compound & system & theory & remark & quadrupole coupling C_Q of ¹⁷O [MHz] \\
\hline
amorphous InGaZnO₄ quenched at 270 K/ps & O atom (bonded to 1 In and 2 Ga at 1.93 to 2.08 Å), defect-free quenched configuration #3 & LAK on r2SCAN geometries & such values missed their lab check; a learned potential made the glass; the sign means little, as η is near 1 & -3.82 \\